With transition-state theory on HSE06-D3(BJ)//r2SCAN+rVV10, we obtain for MoO2Cl2 adsorbed on hydroxylated monoclinic HfO2(-111), with 2.3 terminal OH and 2.3 bridging OH per nm² (1.31 nm² cell) (remark: not checked against measurements) an Arrhenius activation energy for molecular desorption (250 °C) of 2.33 eV, a log10 k_des (k_des in s⁻¹) for desorption of the intact molecule at 150 °C of -9.3, a log10 k_des (k_des in s⁻¹) for desorption of the intact molecule at 250 °C of -4.0, a log10 k_des (k_des in s⁻¹) for desorption of the intact molecule at 350 °C of -0.4 and a log10 k_des (k_des in s⁻¹) for desorption of the intact molecule at 450 °C of 2.2. With transition-state theory on optB88-vdW//r2SCAN+rVV10, we obtain for MoCl5 adsorbed on a full inhibitor layer of trichloro(propyl)silane (bound by Si(nPr)Cl3 → SiC3H7* + 3 Cl*; 2.0 per nm²) on Mo(110) (clean surface) (surface cell area 1.54 nm²) (remark: not checked against measurements; the inhibitors move aside, over an unknown barrier; with estimated vibrations) an Arrhenius activation energy for molecular desorption (400 °C) of 1.71 eV, a log10 k_des (k_des in s⁻¹) for desorption of the intact molecule at 250 °C of 1.5, a log10 k_des (k_des in s⁻¹) for desorption of the intact molecule at 400 °C of 5.2 and a log10 k_des (k_des in s⁻¹) for desorption of the intact molecule at 550 °C of 7.5. With transition-state theory on HSE06-D3(BJ)//r2SCAN+rVV10, we obtain for MoOCl4 adsorbed on (101) surface of α-cristobalite SiO2 with 4.9 single Si-OH groups per nm² (surface cell area 1.63 nm²) (remark: not checked against measurements) an Arrhenius activation energy for molecular desorption (250 °C) of 0.89 eV, a log10 k_des (k_des in s⁻¹) for desorption of the intact molecule at 150 °C of 6.8, a log10 k_des (k_des in s⁻¹) for desorption of the intact molecule at 250 °C of 8.8, a log10 k_des (k_des in s⁻¹) for desorption of the intact molecule at 350 °C of 10.2 and a log10 k_des (k_des in s⁻¹) for desorption of the intact molecule at 450 °C of 11.1. With transition-state theory on rev-vdW-DF2//r2SCAN+rVV10, we obtain for tetrakis(dimethylamido)hafnium adsorbed on a full inhibitor layer of (diethylamino)trimethylsilane (bound by SiMe3(NEt2) → SiC7H18N* + ½ H2; 2.0 per nm²), less one molecule per cell, on bare W(110) (1.48 nm² cell) (remark: not checked against measurements; with estimated vibrations) an Arrhenius activation energy for molecular desorption (250 °C) of 1.40 eV, a log10 k_des (k_des in s⁻¹) for desorption of the intact molecule at 150 °C of 7.0, a log10 k_des (k_des in s⁻¹) for desorption of the intact molecule at 250 °C of 10.2 and a log10 k_des (k_des in s⁻¹) for desorption of the intact molecule at 350 °C of 12.3. With transition-state theory on optB88-vdW//r2SCAN+rVV10, we obtain for (benzene)(1,3-cyclohexadiene)ruthenium adsorbed on amorphous Al2O3 with 7.2 OH/nm² (surface cell area 1.11 nm²) (remark: not checked against measurements; includes a surface proton's move; one patch of a glass that a learned potential made; the slab has a lower form) an Arrhenius activation energy for molecular desorption (250 °C) of 0.99 eV, a log10 k_des (k_des in s⁻¹) for desorption of the intact molecule at 150 °C of 5.7, a log10 k_des (k_des in s⁻¹) for desorption of the intact molecule at 250 °C of 8.0, a log10 k_des (k_des in s⁻¹) for desorption of the intact molecule at 350 °C of 9.5 and a log10 k_des (k_des in s⁻¹) for desorption of the intact molecule at 450 °C of 10.6. With transition-state theory on r2SCAN+rVV10, we obtain for p-toluidine adsorbed on TiN (100), bare (surface cell area 1.16 nm²) (remark: not checked against measurements) an Arrhenius activation energy for molecular desorption (250 °C) of 1.43 eV, a log10 of the pre-exponential factor for molecular desorption in s⁻¹ at 250 °C of 18.4, a log10 k_des (k_des in s⁻¹) for desorption of the intact molecule at 150 °C of 1.4, a log10 k_des (k_des in s⁻¹) for desorption of the intact molecule at 250 °C of 4.6, a log10 k_des (k_des in s⁻¹) for desorption of the intact molecule at 350 °C of 6.8 and a log10 k_des (k_des in s⁻¹) for desorption of the intact molecule at 450 °C of 8.4. With transition-state theory on optB88-vdW//r2SCAN+rVV10, we obtain for TiCl4 adsorbed on a full inhibitor layer of acetylacetone (enol) (bound by Hacac → C5H7O2* + ½ H2; 2.5 per nm²), less one molecule per cell, on Ru(0001) (clean surface) (surface cell area 1.57 nm²) (remark: not checked against measurements; with estimated vibrations) an Arrhenius activation energy for molecular desorption (250 °C) of 1.26 eV, a log10 k_des (k_des in s⁻¹) for desorption of the intact molecule at 150 °C of 2.5, a log10 k_des (k_des in s⁻¹) for desorption of the intact molecule at 250 °C of 5.4 and a log10 k_des (k_des in s⁻¹) for desorption of the intact molecule at 350 °C of 7.4. With transition-state theory on rev-vdW-DF2//r2SCAN+rVV10, we obtain for HfCl4 adsorbed on a full inhibitor layer of (dimethylamino)trimethylsilane (bound by SiMe3(NMe2) → SiC5H14N* + ½ H2; 2.0 per nm²), less one molecule per cell, on Cu(100) (clean surface) (surface cell area 1.01 nm²) (remark: not checked against measurements; with estimated vibrations) an Arrhenius activation energy for molecular desorption (250 °C) of 1.26 eV, a log10 k_des (k_des in s⁻¹) for desorption of the intact molecule at 150 °C of 1.7, a log10 k_des (k_des in s⁻¹) for desorption of the intact molecule at 250 °C of 4.5 and a log10 k_des (k_des in s⁻¹) for desorption of the intact molecule at 350 °C of 6.5. With transition-state theory on HSE06-D3(BJ)//r2SCAN+rVV10, we obtain for tetrakis(dimethylamido)hafnium adsorbed on a full inhibitor layer of (dimethylamino)trimethylsilane (bound by SiMe3(NMe2) + H* → SiC3H9* + C2H7N; 2.0 per nm²), less one molecule per cell, on β-Si3N4(0001) with 6.0 OH and 6.0 NH per nm² (1.50 nm² cell) (remark: not checked against measurements; the slab has a lower form; with estimated vibrations) an Arrhenius activation energy for molecular desorption (250 °C) of 1.31 eV, a log10 k_des (k_des in s⁻¹) for desorption of the intact molecule at 150 °C of 4.2, a log10 k_des (k_des in s⁻¹) for desorption of the intact molecule at 250 °C of 7.2 and a log10 k_des (k_des in s⁻¹) for desorption of the intact molecule at 350 °C of 9.2. Calculations on acetic acid adsorbed on amorphous TiO2 with 4.1 OH/nm² (surface cell area 1.46 nm²) with transition-state theory on optB88-vdW//r2SCAN+rVV10 (remark: not checked against measurements; one patch of a glass that a learned potential made) yield an Arrhenius activation energy for molecular desorption (250 °C) of 1.19 eV, a log10 k_des (k_des in s⁻¹) for desorption of the intact molecule at 150 °C of 3.9, a log10 k_des (k_des in s⁻¹) for desorption of the intact molecule at 250 °C of 6.6, a log10 k_des (k_des in s⁻¹) for desorption of the intact molecule at 350 °C of 8.5 and a log10 k_des (k_des in s⁻¹) for desorption of the intact molecule at 450 °C of 9.8.